DFT results

## saddle point for the gas-phase In(CH3)3 + SiH2Cl2 → In(CH3)2Cl + SiH2ClCH3 ligand-exchange reaction, singlet reaction channel
ωB97X-D3(BJ) results
d(Si–C) of the forming bond: 2.06 Å
Mayer bond order of the forming Si-C bond: 0.80

## the reactant complex of the gas-phase reaction Ru(C2H5)Cp(CO)2 + SiF(OSiH3)3 → RuCpF(CO)2 + Si(OSiH3)3(CH2CH3), singlet; second reactant: a molecular model of a fluoride; surface modeled: silica
ωB97X-D3(BJ) results
d(Si–C) for the bond formed by the reaction: 4.13 Å
bond order (Mayer) of the Si–C bond formed on going from reactants to products: 0.00

## second transition state in the aqueous cleavage of the Si-C bond of Si(OH)3-CH2SiH3 (a cluster model of SiC or SiCO) by F⁻ with NH4⁺, 3 further explicit waters, etchant at 1 mol/L, its parts already together, associative path; at this point: Si-C breaks and H transfer
B3LYP-D4/C-PCM results
Si–C distance to the leaving group: 2.795 Å
imaginary frequency (absolute value): 312 cm^-1

## intermediate in the aqueous cleavage of the Si-C bond of Si(OH)3-CH2SiH3 (a cluster model of SiC or SiCO) by HF2⁻, 1 further explicit water, etchant at 1 mol/L, associative path; at this point: adduct
B3LYP-D4/C-PCM results
Si–C distance to the leaving group: 1.877 Å
Si–F bond distance (new bond): 1.831 Å
∠(new ligand–central atom–leaving group): 89 deg

## the second transition state in the aqueous cleavage of the Si-C bond of Si(OSiH3)3-CH3 (a cluster model of a low-k organosilicate) by water, 3 further explicit waters, in pure water, associative path; at this point: Si-C breaks and H transfer
B3LYP-D4/C-PCM results
Si–C distance to the leaving group: 2.070 Å
imaginary frequency (absolute value): 1296 cm^-1

## first intermediate in the aqueous cleavage of the Si-C bond of Si(OH)3-C(SiH3)3 (a cluster model of SiC or SiCO) by HF, 3 further explicit waters, etchant at 1 mol/L, associative path; at this point: adduct
B3LYP-D4/C-PCM results
Si–C distance to the leaving group: 1.904 Å
Si–F bond distance (new bond): 1.763 Å
∠(new ligand–central atom–leaving group): 92 deg

## second transition state in the aqueous cleavage of the Si-C bond of SiF3-CH3 (a cluster model of a low-k organosilicate) by acid hydrolysis with H3O⁺, 4 further explicit waters, etchant at 1 mol/L, associative path; at this point: Si-O forms, Si-C breaks and H transfer
B3LYP-D4/C-PCM results
Si–C distance to the leaving group: 2.022 Å
imaginary frequency (absolute value): 1118 cm^-1
incipient Si–O bond length: 3.086 Å
attack angle relative to the bond to the leaving group: 58 deg

## gaseous SiMe, name: methylsilicon
ωB97X-D3(BJ) results
distance between Si and C: 1.890 Å

## first transition state in the aqueous cleavage of the Si-C bond of Si(OH)3-CH2SiH3 (a cluster model of SiC or SiCO) by acid hydrolysis with H3O⁺, 4 further explicit waters, etchant at 1 mol/L, direct path with no adduct; at this point: H transfer
B3LYP-D4/C-PCM results
Si–C distance to the leaving group: 1.930 Å
imaginary frequency (absolute value): 1188 cm^-1

## gaseous SiMe2(NHSiMe3), name: dimethyl(trimethylsilylamido)silicon
ωB97X-D3(BJ) results
Si–C interatomic distance (central atom to ligand): 1.882 Å
Si–N interatomic distance (central atom to ligand): 1.732 Å
C-Si-C angle (at the central atom): 110 degrees
C-Si-N angle (at the central atom): 109 degrees

## the transition state of the gas-phase silylation Rh(CH2CHCH2)(CO)2 + Si2H6 → Rh(SiH3)(CO)2 + SiH3CH2CHCH2, singlet path, step 1 of 2
ωB97X-D3(BJ) results
d(Si–C) for the bond formed by the reaction: 3.32 Å
bond order (Mayer) of the Si–C bond formed on going from reactants to products: 0.00

## TS1 for Si-C cleavage of Si(NH2)3-CH2SiH3 (SiCN cluster model) by aqueous F⁻, 3 further explicit waters, etchant at 1 mol/L, associative path; at this point: Si-F forms
B3LYP-D4/C-PCM results
Si–C distance to the leaving group: 1.906 Å
imaginary frequency (absolute value): 146 cm^-1
incipient Si–F bond length: 2.293 Å
attack angle relative to the bond to the leaving group: 179 deg

## first transition state in the aqueous oxidation of the Si-C bond of Si(OH)3-CH3 (a cluster model of a low-k organosilicate) by H2O2 with F⁻, 3 further explicit waters, etchant at 1 mol/L, its parts already together, multistep oxidation; at this point: Si-O forms and H transfer
B3LYP-D4/C-PCM results
Si–C distance to the leaving group: 1.860 Å
imaginary frequency (absolute value): 149 cm^-1
incipient Si–O bond length: 2.190 Å
attack angle relative to the bond to the leaving group: 82 deg

## pre-reaction adduct of Al(CH3)3 with the NHSiH2NHSiH2 ring en route to Al(NHSiH2NHSiH2CH3)(CH3)2 in the gas phase, singlet; second reactant: a molecular model of a silazane ring of two Si; surface modeled: silicon nitride
ωB97X-D3(BJ) results
d(Si–C) for the bond formed by the reaction: 3.55 Å
bond order (Mayer) of the Si–C bond formed on going from reactants to products: 0.00

## the first transition state in the aqueous cleavage of the Si-C bond of Si(NH2)3-CH2SiH3 (a cluster model of SiCN) by acid hydrolysis with H3O⁺, 3 further explicit waters, etchant at 1 mol/L, associative path; at this point: Si-O forms and 2 H transfers
B3LYP-D4/C-PCM results
Si–C distance to the leaving group: 1.872 Å
imaginary frequency (absolute value): 1184 cm^-1
incipient Si–O bond length: 1.947 Å
attack angle relative to the bond to the leaving group: 91 deg

## gaseous SiMe2(NHtBu), name: (tert-butylamido)dimethylsilicon
ωB97X-D3(BJ) results
Si–C interatomic distance (central atom to ligand): 1.882 Å
distance between Si and N: 1.735 Å
C–Si–C angle: 109 deg
narrowest C–Si–N angle: 105 deg
largest carbon–silicon–nitrogen bond angle: 113 deg